First-principles data

| Formula | Symmetry | Functional | Remark | ΔH_mix relative to K2PbSn2Se4 (C2/m) and K2PbGe2Se4 (C2/m) [meV atom⁻¹] |
|---|---|---|---|---|
| Ge1 K2 Pb1 Se4 Sn1 | Cm | B3PW91 | doubtful: it includes the strain energy of another functional's geometry | -4.881 |